Calculated properties

| Formula | Symmetry | Case | Functional | Length of the most stretched Be–Be bond at 15.8% shear strain [Å] | Length of the most stretched Be–Be bond at 17.5% shear strain [Å] | Length of the most stretched Be–Be bond at 19.2% shear strain [Å] | Length of the most stretched Be–Be bond at 21% shear strain [Å] |
|---|---|---|---|---|---|---|---|
| Be | P63/mmc | in shear on (0001) along [2-1-10], other stresses relaxed | r²SCAN | 2.408 | 2.435 | 2.463 | 2.493 |